At the Boltzmann equation in r2SCAN+rVV10, with Cu's mass set to 6.9 level, Cu2SiSe3 in Cc (temperature: 300, mass of: Cu, mass: 6.9) shows a mean lattice thermal conductivity at 300 K by the Boltzmann equation in r2SCAN, with one element's mass changed of 11.01 W/(m K), a lattice thermal conductivity in its best direction at 300 K by the Boltzmann equation in r2SCAN, with one element's mass changed of 11.51 W/(m K), a lattice thermal conductivity in its worst direction at 300 K by the Boltzmann equation in r2SCAN, with one element's mass changed of 10.70 W/(m K), a ratio of the best direction's lattice thermal conductivity to the worst's at 300 K by the Boltzmann equation in r2SCAN, with one element's mass changed of 1.08, a mean lattice thermal conductivity with one isotope of each element at 300 K by the Boltzmann equation in r2SCAN, with one element's mass changed of 11.45 W/(m K) and a mean width of the phonons, as a share of their frequency, at 300 K by the Boltzmann equation in r2SCAN, with one element's mass changed of 1.86 %. According to Boltzmann equation in r2SCAN, with Be's mass set to 65.4, copper beryllium gallium telluride (CuBe<sub>2</sub>GaTe<sub>4</sub>) in I-42m, #121 (temperature: 300, mass of: Be, mass: 65.4) has a mean lattice thermal conductivity at 300 K by the Boltzmann equation in r2SCAN, with one element's mass changed of 16.03 W/(m K), a lattice thermal conductivity in its best direction at 300 K by the Boltzmann equation in r2SCAN, with one element's mass changed of 16.75 W/(m K), a lattice thermal conductivity in its worst direction at 300 K by the Boltzmann equation in r2SCAN, with one element's mass changed of 14.60 W/(m K), a ratio of the best direction's lattice thermal conductivity to the worst's at 300 K by the Boltzmann equation in r2SCAN, with one element's mass changed of 1.15, a mean lattice thermal conductivity with one isotope of each element at 300 K by the Boltzmann equation in r2SCAN, with one element's mass changed of 16.57 W/(m K) and a mean width of the phonons, as a share of their frequency, at 300 K by the Boltzmann equation in r2SCAN, with one element's mass changed of 0.60 %. At the Boltzmann equation in r2SCAN, with Ga's mass set to 129 level, yttrium gallium oxide (Y<sub>3</sub>GaO<sub>6</sub>) in Cmc2<sub>1</sub>, #36 (temperature: 300, mass of: Ga, mass: 129.0) shows a mean lattice thermal conductivity at 300 K by the Boltzmann equation in r2SCAN, with one element's mass changed of 5.42 W/(m K), a lattice thermal conductivity in its best direction at 300 K by the Boltzmann equation in r2SCAN, with one element's mass changed of 6.58 W/(m K), a lattice thermal conductivity in its worst direction at 300 K by the Boltzmann equation in r2SCAN, with one element's mass changed of 4.18 W/(m K), a ratio of the best direction's lattice thermal conductivity to the worst's at 300 K by the Boltzmann equation in r2SCAN, with one element's mass changed of 1.58, a mean lattice thermal conductivity with one isotope of each element at 300 K by the Boltzmann equation in r2SCAN, with one element's mass changed of 5.44 W/(m K) and a mean width of the phonons, as a share of their frequency, at 300 K by the Boltzmann equation in r2SCAN, with one element's mass changed of 1.81 %. At the Boltzmann equation in r2SCAN, with Ca's mass set to 128 level, BaCaSn intermetallic in Pnma, #62 (temperature: 300, mass of: Ca, mass: 128.0) shows a mean lattice thermal conductivity at 300 K by the Boltzmann equation in r2SCAN, with one element's mass changed of 1.51 W/(m K), a lattice thermal conductivity in its best direction at 300 K by the Boltzmann equation in r2SCAN, with one element's mass changed of 1.71 W/(m K), a lattice thermal conductivity in its worst direction at 300 K by the Boltzmann equation in r2SCAN, with one element's mass changed of 1.37 W/(m K), a ratio of the best direction's lattice thermal conductivity to the worst's at 300 K by the Boltzmann equation in r2SCAN, with one element's mass changed of 1.26, a mean lattice thermal conductivity with one isotope of each element at 300 K by the Boltzmann equation in r2SCAN, with one element's mass changed of 1.53 W/(m K) and a mean width of the phonons, as a share of their frequency, at 300 K by the Boltzmann equation in r2SCAN, with one element's mass changed of 1.60 %. According to Boltzmann equation in r2SCAN, with Se's mass set to 160, Al2GeSe in P-4m2 (temperature: 300, mass of: Se, mass: 160.0) has a mean lattice thermal conductivity at 300 K by the Boltzmann equation in r2SCAN, with one element's mass changed of 20.66 W/(m K), a lattice thermal conductivity in its best direction at 300 K by the Boltzmann equation in r2SCAN, with one element's mass changed of 21.56 W/(m K), a lattice thermal conductivity in its worst direction at 300 K by the Boltzmann equation in r2SCAN, with one element's mass changed of 18.87 W/(m K), a ratio of the best direction's lattice thermal conductivity to the worst's at 300 K by the Boltzmann equation in r2SCAN, with one element's mass changed of 1.14, a mean lattice thermal conductivity with one isotope of each element at 300 K by the Boltzmann equation in r2SCAN, with one element's mass changed of 22.09 W/(m K) and a mean width of the phonons, as a share of their frequency, at 300 K by the Boltzmann equation in r2SCAN, with one element's mass changed of 0.84 %. According to Boltzmann equation in r2SCAN, with Al's mass set to 114.8, Al<sub>2</sub>(CN<sub>2</sub>)<sub>3</sub> in R-3c, #167 (temperature: 300, mass of: Al, mass: 114.8) has a mean lattice thermal conductivity at 300 K by the Boltzmann equation in r2SCAN, with one element's mass changed of 10.97 W/(m K), a mean lattice thermal conductivity with one isotope of each element at 300 K by the Boltzmann equation in r2SCAN, with one element's mass changed of 10.98 W/(m K), a mean width of the phonons, as a share of their frequency, at 300 K by the Boltzmann equation in r2SCAN, with one element's mass changed of 1.73 %, a share of the lattice thermal conductivity that is tunnelling between modes at 300 K by the Boltzmann equation in r2SCAN, with one element's mass changed of 4.77 %, a share of the heat-carrying phonons' scattering that is by four-phonon collisions at 300 K by the Boltzmann equation in r2SCAN, with one element's mass changed of 11.6 % and a free path beyond which half of the heat is carried at 300 K by the Boltzmann equation in r2SCAN, with one element's mass changed of 50.8 nm. At the Boltzmann equation in r2SCAN, with Tm's mass set to 88.9 level, TmGaO3 in P63cm (temperature: 300, grain: 20, mass of: Tm, mass: 88.9) shows a mean lattice thermal conductivity at 300 K by the Boltzmann equation in r2SCAN, with one element's mass changed of 15.70 W/(m K), a lattice thermal conductivity in its best direction at 300 K by the Boltzmann equation in r2SCAN, with one element's mass changed of 19.52 W/(m K), a lattice thermal conductivity in its worst direction at 300 K by the Boltzmann equation in r2SCAN, with one element's mass changed of 13.79 W/(m K), a ratio of the best direction's lattice thermal conductivity to the worst's at 300 K by the Boltzmann equation in r2SCAN, with one element's mass changed of 1.42, a mean lattice thermal conductivity with one isotope of each element at 300 K by the Boltzmann equation in r2SCAN, with one element's mass changed of 15.89 W/(m K) and a mean width of the phonons, as a share of their frequency, at 300 K by the Boltzmann equation in r2SCAN, with one element's mass changed of 2.00 %. According to Boltzmann equation in r2SCAN, with Ca's mass set to 157.2, calcium scandium oxide (CaSc<sub>2</sub>O<sub>4</sub>) in Pnma, #62 (temperature: 300, mass of: Ca, mass: 157.2) has a mean lattice thermal conductivity at 300 K by the Boltzmann equation in r2SCAN, with one element's mass changed of 5.42 W/(m K), a lattice thermal conductivity in its best direction at 300 K by the Boltzmann equation in r2SCAN, with one element's mass changed of 9.20 W/(m K), a lattice thermal conductivity in its worst direction at 300 K by the Boltzmann equation in r2SCAN, with one element's mass changed of 3.10 W/(m K), a ratio of the best direction's lattice thermal conductivity to the worst's at 300 K by the Boltzmann equation in r2SCAN, with one element's mass changed of 2.97, a mean lattice thermal conductivity with one isotope of each element at 300 K by the Boltzmann equation in r2SCAN, with one element's mass changed of 5.49 W/(m K) and a mean width of the phonons, as a share of their frequency, at 300 K by the Boltzmann equation in r2SCAN, with one element's mass changed of 1.99 %. At the Boltzmann equation in r2SCAN+rVV10, with Ga's mass set to 114.8 level, Ga4Se3 in Pnnm (temperature: 300, mass of: Ga, mass: 114.8) shows a mean lattice thermal conductivity at 300 K by the Boltzmann equation in r2SCAN, with one element's mass changed of 1.05 W/(m K), a mean lattice thermal conductivity with one isotope of each element at 300 K by the Boltzmann equation in r2SCAN, with one element's mass changed of 1.07 W/(m K), a mean width of the phonons, as a share of their frequency, at 300 K by the Boltzmann equation in r2SCAN, with one element's mass changed of 3.10 %, a share of the lattice thermal conductivity that is tunnelling between modes at 300 K by the Boltzmann equation in r2SCAN, with one element's mass changed of 14.00 %, a share of the heat-carrying phonons' scattering that is by four-phonon collisions at 300 K by the Boltzmann equation in r2SCAN, with one element's mass changed of 16.0 % and a free path beyond which half of the heat is carried at 300 K by the Boltzmann equation in r2SCAN, with one element's mass changed of 26.7 nm. At the Boltzmann equation in r2SCAN, with H's mass set to 4.7 level, alpha-Li<sub>3</sub>AlH<sub>6</sub> (temperature: 300, mass of: H, mass: 4.7) shows a mean lattice thermal conductivity at 300 K by the Boltzmann equation in r2SCAN, with one element's mass changed of 4.51 W/(m K), a lattice thermal conductivity in its best direction at 300 K by the Boltzmann equation in r2SCAN, with one element's mass changed of 4.57 W/(m K), a lattice thermal conductivity in its worst direction at 300 K by the Boltzmann equation in r2SCAN, with one element's mass changed of 4.47 W/(m K), a ratio of the best direction's lattice thermal conductivity to the worst's at 300 K by the Boltzmann equation in r2SCAN, with one element's mass changed of 1.02, a mean lattice thermal conductivity with one isotope of each element at 300 K by the Boltzmann equation in r2SCAN, with one element's mass changed of 4.52 W/(m K) and a mean width of the phonons, as a share of their frequency, at 300 K by the Boltzmann equation in r2SCAN, with one element's mass changed of 4.57 %. According to Boltzmann equation in r2SCAN, with Na's mass set to 107.9, scheelite-type NaTcO<sub>4</sub> in I4<sub>1</sub>/a, #88 (temperature: 300, mass of: Na, mass: 107.9) has a mean lattice thermal conductivity at 300 K by the Boltzmann equation in r2SCAN, with one element's mass changed of 0.80 W/(m K), a lattice thermal conductivity in its best direction at 300 K by the Boltzmann equation in r2SCAN, with one element's mass changed of 0.84 W/(m K), a lattice thermal conductivity in its worst direction at 300 K by the Boltzmann equation in r2SCAN, with one element's mass changed of 0.72 W/(m K), a ratio of the best direction's lattice thermal conductivity to the worst's at 300 K by the Boltzmann equation in r2SCAN, with one element's mass changed of 1.17, a mean lattice thermal conductivity with one isotope of each element at 300 K by the Boltzmann equation in r2SCAN, with one element's mass changed of 0.81 W/(m K) and a mean width of the phonons, as a share of their frequency, at 300 K by the Boltzmann equation in r2SCAN, with one element's mass changed of 6.23 %. According to Boltzmann equation in r2SCAN, with Y's mass set to 114.8, thortveitite-type Y<sub>2</sub>Si<sub>2</sub>O<sub>7</sub> (temperature: 300, mass of: Y, mass: 114.8) has a mean lattice thermal conductivity at 300 K by the Boltzmann equation in r2SCAN, with one element's mass changed of 8.19 W/(m K), a lattice thermal conductivity in its best direction at 300 K by the Boltzmann equation in r2SCAN, with one element's mass changed of 10.51 W/(m K), a lattice thermal conductivity in its worst direction at 300 K by the Boltzmann equation in r2SCAN, with one element's mass changed of 5.93 W/(m K), a ratio of the best direction's lattice thermal conductivity to the worst's at 300 K by the Boltzmann equation in r2SCAN, with one element's mass changed of 1.77, a mean lattice thermal conductivity with one isotope of each element at 300 K by the Boltzmann equation in r2SCAN, with one element's mass changed of 8.20 W/(m K) and a mean width of the phonons, as a share of their frequency, at 300 K by the Boltzmann equation in r2SCAN, with one element's mass changed of 1.70 %. At the Boltzmann equation in r2SCAN, with Cu's mass set to 24.3 level, copper magnesium aluminum sulfide (CuMg<sub>2</sub>AlS<sub>4</sub>) in I-42m, #121 (temperature: 300, mass of: Cu, mass: 24.3) shows a mean lattice thermal conductivity at 300 K by the Boltzmann equation in r2SCAN, with one element's mass changed of 10.57 W/(m K), a lattice thermal conductivity in its best direction at 300 K by the Boltzmann equation in r2SCAN, with one element's mass changed of 10.58 W/(m K), a lattice thermal conductivity in its worst direction at 300 K by the Boltzmann equation in r2SCAN, with one element's mass changed of 10.57 W/(m K), a ratio of the best direction's lattice thermal conductivity to the worst's at 300 K by the Boltzmann equation in r2SCAN, with one element's mass changed of 1.00, a mean lattice thermal conductivity with one isotope of each element at 300 K by the Boltzmann equation in r2SCAN, with one element's mass changed of 10.67 W/(m K) and a mean width of the phonons, as a share of their frequency, at 300 K by the Boltzmann equation in r2SCAN, with one element's mass changed of 1.84 %. At the Boltzmann equation in r2SCAN+rVV10, with As's mass set to 121.8 level, Al<sub>4</sub>SbAs<sub>3</sub> in P-43m, #215 (temperature: 300, mass of: As, mass: 121.8) shows a mean lattice thermal conductivity at 300 K by the Boltzmann equation in r2SCAN, with one element's mass changed of 61.58 W/(m K), a lattice thermal conductivity in its best direction at 300 K by the Boltzmann equation in r2SCAN, with one element's mass changed of 61.58 W/(m K), a lattice thermal conductivity in its worst direction at 300 K by the Boltzmann equation in r2SCAN, with one element's mass changed of 61.58 W/(m K), a ratio of the best direction's lattice thermal conductivity to the worst's at 300 K by the Boltzmann equation in r2SCAN, with one element's mass changed of 1.00, a mean lattice thermal conductivity with one isotope of each element at 300 K by the Boltzmann equation in r2SCAN, with one element's mass changed of 62.64 W/(m K) and a mean width of the phonons, as a share of their frequency, at 300 K by the Boltzmann equation in r2SCAN, with one element's mass changed of 0.20 %. According to Boltzmann equation in r2SCAN+rVV10, with Ag's mass set to 24.3, Ag2MgSiTe4 in I-4 (temperature: 300, mass of: Ag, mass: 24.3) has a mean lattice thermal conductivity at 300 K by the Boltzmann equation in r2SCAN, with one element's mass changed of 1.77 W/(m K), a lattice thermal conductivity in its best direction at 300 K by the Boltzmann equation in r2SCAN, with one element's mass changed of 1.88 W/(m K), a lattice thermal conductivity in its worst direction at 300 K by the Boltzmann equation in r2SCAN, with one element's mass changed of 1.72 W/(m K), a ratio of the best direction's lattice thermal conductivity to the worst's at 300 K by the Boltzmann equation in r2SCAN, with one element's mass changed of 1.09, a mean lattice thermal conductivity with one isotope of each element at 300 K by the Boltzmann equation in r2SCAN, with one element's mass changed of 1.79 W/(m K) and a mean width of the phonons, as a share of their frequency, at 300 K by the Boltzmann equation in r2SCAN, with one element's mass changed of 4.59 %. At the Boltzmann equation in r2SCAN+rVV10, with Zn's mass set to 115 level, magnesium zinc selenide (Mg<sub>3</sub>ZnSe<sub>4</sub>) in Pmn2<sub>1</sub>, #31 (temperature: 300, mass of: Zn, mass: 115.0) shows a mean lattice thermal conductivity at 300 K by the Boltzmann equation in r2SCAN, with one element's mass changed of 7.88 W/(m K), a lattice thermal conductivity in its best direction at 300 K by the Boltzmann equation in r2SCAN, with one element's mass changed of 8.30 W/(m K), a lattice thermal conductivity in its worst direction at 300 K by the Boltzmann equation in r2SCAN, with one element's mass changed of 7.26 W/(m K), a ratio of the best direction's lattice thermal conductivity to the worst's at 300 K by the Boltzmann equation in r2SCAN, with one element's mass changed of 1.14, a mean lattice thermal conductivity with one isotope of each element at 300 K by the Boltzmann equation in r2SCAN, with one element's mass changed of 8.31 W/(m K) and a mean width of the phonons, as a share of their frequency, at 300 K by the Boltzmann equation in r2SCAN, with one element's mass changed of 0.83 %. According to Boltzmann equation in r2SCAN+rVV10, with S's mass set to 79, hexagonal ZnIn<sub>2</sub>S<sub>4</sub> in P-3m1, #164 (temperature: 300, mass of: S, mass: 79.0) has a mean lattice thermal conductivity at 300 K by the Boltzmann equation in r2SCAN, with one element's mass changed of 3.47 W/(m K), a lattice thermal conductivity in its best direction at 300 K by the Boltzmann equation in r2SCAN, with one element's mass changed of 4.88 W/(m K), a lattice thermal conductivity in its worst direction at 300 K by the Boltzmann equation in r2SCAN, with one element's mass changed of 0.66 W/(m K), a ratio of the best direction's lattice thermal conductivity to the worst's at 300 K by the Boltzmann equation in r2SCAN, with one element's mass changed of 7.41, a mean lattice thermal conductivity with one isotope of each element at 300 K by the Boltzmann equation in r2SCAN, with one element's mass changed of 3.50 W/(m K) and a mean width of the phonons, as a share of their frequency, at 300 K by the Boltzmann equation in r2SCAN, with one element's mass changed of 4.74 %. According to Boltzmann equation in r2SCAN, with Ti's mass set to 91.2, Ca<sub>2</sub>ZrTiGe<sub>2</sub>O<sub>10</sub> in P-1, #2 (temperature: 300, mass of: Ti, mass: 91.2) has a mean lattice thermal conductivity at 300 K by the Boltzmann equation in r2SCAN, with one element's mass changed of 3.24 W/(m K), a lattice thermal conductivity in its best direction at 300 K by the Boltzmann equation in r2SCAN, with one element's mass changed of 3.70 W/(m K), a lattice thermal conductivity in its worst direction at 300 K by the Boltzmann equation in r2SCAN, with one element's mass changed of 2.63 W/(m K), a ratio of the best direction's lattice thermal conductivity to the worst's at 300 K by the Boltzmann equation in r2SCAN, with one element's mass changed of 1.40, a mean lattice thermal conductivity with one isotope of each element at 300 K by the Boltzmann equation in r2SCAN, with one element's mass changed of 3.25 W/(m K) and a mean width of the phonons, as a share of their frequency, at 300 K by the Boltzmann equation in r2SCAN, with one element's mass changed of 3.22 %. According to Boltzmann equation in r2SCAN, with In's mass set to 24.3, Mg<sub>2</sub>InSbN<sub>4</sub> in Pmn2<sub>1</sub>, #31 (temperature: 300, mass of: In, mass: 24.3) has a mean lattice thermal conductivity at 300 K by the Boltzmann equation in r2SCAN, with one element's mass changed of 52.70 W/(m K), a lattice thermal conductivity in its best direction at 300 K by the Boltzmann equation in r2SCAN, with one element's mass changed of 57.52 W/(m K), a lattice thermal conductivity in its worst direction at 300 K by the Boltzmann equation in r2SCAN, with one element's mass changed of 44.93 W/(m K), a ratio of the best direction's lattice thermal conductivity to the worst's at 300 K by the Boltzmann equation in r2SCAN, with one element's mass changed of 1.28, a mean lattice thermal conductivity with one isotope of each element at 300 K by the Boltzmann equation in r2SCAN, with one element's mass changed of 54.91 W/(m K) and a mean width of the phonons, as a share of their frequency, at 300 K by the Boltzmann equation in r2SCAN, with one element's mass changed of 0.39 %. According to Boltzmann equation in r2SCAN, with W's mass set to 96, yttrium tungsten nitride (YWN<sub>2</sub>) in Pnma, #62 (temperature: 300, mass of: W, mass: 96.0) (remark: without scattering by electrons; metallic, and in good metals electrons carry most of the heat; the lattice part leaves out scattering by electrons, so may be too high) has a mean lattice thermal conductivity at 300 K by the Boltzmann equation in r2SCAN, with one element's mass changed of 27.25 W/(m K), a lattice thermal conductivity in its best direction at 300 K by the Boltzmann equation in r2SCAN, with one element's mass changed of 35.83 W/(m K), a lattice thermal conductivity in its worst direction at 300 K by the Boltzmann equation in r2SCAN, with one element's mass changed of 21.42 W/(m K), a ratio of the best direction's lattice thermal conductivity to the worst's at 300 K by the Boltzmann equation in r2SCAN, with one element's mass changed of 1.67, a mean lattice thermal conductivity with one isotope of each element at 300 K by the Boltzmann equation in r2SCAN, with one element's mass changed of 27.46 W/(m K) and a lattice thermal conductivity along a at 300 K by the Boltzmann equation in r2SCAN, with one element's mass changed of 24.49 W/(m K). At the Boltzmann equation in r2SCAN, with Te's mass set to 79 level, CuGa2AsTe2 in I-4m2 (temperature: 300, mass of: Te, mass: 79.0) shows a mean lattice thermal conductivity at 300 K by the Boltzmann equation in r2SCAN, with one element's mass changed of 13.22 W/(m K), a lattice thermal conductivity in its best direction at 300 K by the Boltzmann equation in r2SCAN, with one element's mass changed of 14.81 W/(m K), a lattice thermal conductivity in its worst direction at 300 K by the Boltzmann equation in r2SCAN, with one element's mass changed of 10.03 W/(m K), a ratio of the best direction's lattice thermal conductivity to the worst's at 300 K by the Boltzmann equation in r2SCAN, with one element's mass changed of 1.48, a mean lattice thermal conductivity with one isotope of each element at 300 K by the Boltzmann equation in r2SCAN, with one element's mass changed of 13.41 W/(m K) and a mean width of the phonons, as a share of their frequency, at 300 K by the Boltzmann equation in r2SCAN, with one element's mass changed of 1.10 %. According to Boltzmann equation in r2SCAN, with Cd's mass set to 200.6, magnesium cadmium zinc sulfide (Mg<sub>2</sub>CdZnS<sub>4</sub>) in I-42m, #121 (temperature: 300, mass of: Cd, mass: 200.6) has a mean lattice thermal conductivity at 300 K by the Boltzmann equation in r2SCAN, with one element's mass changed of 9.19 W/(m K), a lattice thermal conductivity in its best direction at 300 K by the Boltzmann equation in r2SCAN, with one element's mass changed of 9.91 W/(m K), a lattice thermal conductivity in its worst direction at 300 K by the Boltzmann equation in r2SCAN, with one element's mass changed of 7.76 W/(m K), a ratio of the best direction's lattice thermal conductivity to the worst's at 300 K by the Boltzmann equation in r2SCAN, with one element's mass changed of 1.28, a mean lattice thermal conductivity with one isotope of each element at 300 K by the Boltzmann equation in r2SCAN, with one element's mass changed of 9.46 W/(m K) and a mean width of the phonons, as a share of their frequency, at 300 K by the Boltzmann equation in r2SCAN, with one element's mass changed of 1.20 %. According to Boltzmann equation in r2SCAN, with Yb's mass set to 152, cubic YbF<sub>2</sub> (temperature: 300, mass of: Yb, mass: 152.0) (remark: without scattering by electrons) has a mean lattice thermal conductivity at 300 K by the Boltzmann equation in r2SCAN, with one element's mass changed of 4.56 W/(m K), a lattice thermal conductivity in its best direction at 300 K by the Boltzmann equation in r2SCAN, with one element's mass changed of 4.56 W/(m K), a lattice thermal conductivity in its worst direction at 300 K by the Boltzmann equation in r2SCAN, with one element's mass changed of 4.56 W/(m K), a ratio of the best direction's lattice thermal conductivity to the worst's at 300 K by the Boltzmann equation in r2SCAN, with one element's mass changed of 1.00, a mean lattice thermal conductivity with one isotope of each element at 300 K by the Boltzmann equation in r2SCAN, with one element's mass changed of 4.57 W/(m K) and a lattice thermal conductivity along a at 300 K by the Boltzmann equation in r2SCAN, with one element's mass changed of 4.56 W/(m K). According to Boltzmann equation in r2SCAN, with Ca's mass set to 4, LiCaAl3N4 in I41/a (temperature: 300, mass of: Ca, mass: 4.0) has a mean lattice thermal conductivity at 300 K by the Boltzmann equation in r2SCAN, with one element's mass changed of 7.81 W/(m K), a lattice thermal conductivity in its best direction at 300 K by the Boltzmann equation in r2SCAN, with one element's mass changed of 9.16 W/(m K), a lattice thermal conductivity in its worst direction at 300 K by the Boltzmann equation in r2SCAN, with one element's mass changed of 7.14 W/(m K), a ratio of the best direction's lattice thermal conductivity to the worst's at 300 K by the Boltzmann equation in r2SCAN, with one element's mass changed of 1.28, a mean lattice thermal conductivity with one isotope of each element at 300 K by the Boltzmann equation in r2SCAN, with one element's mass changed of 7.83 W/(m K) and a mean width of the phonons, as a share of their frequency, at 300 K by the Boltzmann equation in r2SCAN, with one element's mass changed of 1.81 %.